{"compound": "monoclinic HoMoO4Cl", "space_group": "No. 12", "method": "r²SCAN", "zz component of the Mo electric-field-gradient tensor in its principal axis system [×10²¹ V/m²]": 7.84, "EFG asymmetry (Mo)": 0.11, "magnitude of the Mo quadrupole coupling constant [MHz]": 4.17, "highest ν_NQR(Mo) [MHz]": 1.25, "zz component of the Cl electric-field-gradient tensor in its principal axis system [×10²¹ V/m²]": 4.03, "EFG asymmetry (Cl)": 0.45}